Computed values

CaO6SrTi2 [I-42m, #121], +0.8% biaxial strain in the (001) plane / DFT (LDA) (remark: doubtful) / hole effective mass (harmonic mean over directions): 1.876 m_0
MoReSn2Te8 [P3m1, #156] / DFT (LDA) (remark: doubtful) / largest on-site spin moment: 0.000 μB
GeO8SiSn2 [P2/m, #10], +3% biaxial strain in the (001) plane / rigid-ion Morse (force field) / strain energy: 21.98 meV atom⁻¹ / average in-plane stress (tensile positive): 10.93 GPa
GaInN8Sc2Y4 [Cm, #8] / DFT (r2SCAN) / effective mass of electrons: 0.34 m_0